Calculated properties

At the r2SCAN level, Si1 Ta1 (P6<sub>3</sub>/mmc, #194) (at 3 GPa) shows a mean density of states in a window of roughly ±0.2 eV centred on E<sub>F</sub> of 0.766 states/eV per atom.